First-principles data

## Na₂BaSe₂ in P3̄m1, #164
G0W0 with the Wannier-Mott model (from r2SCAN) results
remark: with the binding by the Wannier-Mott model
calculated optical energy gap from BSE on top of G0W0: 4.20 eV